Simulation summary

Q: What does RPBE give for rubidium calcium cadmium chloride (Rb4Ca3CdCl12) (Im-3m, cubic) (remark: doubtful)?
A: The orientationally averaged effective hole mass (harmonic average) is 1.624 mₑ.